According to LAK, HfPt2Ag (I4/mmm) has an E_f of -0.8 eV per atom.